Computed values

VS2Cl2 [C2/m] / r2SCAN+rVV10 / net spin moment: 0.00 μB/atom
Sc-Ir-Sn compound Sc₅Ir₆Sn [#71] / r²SCAN / net spin moment: 0.07 μB/atom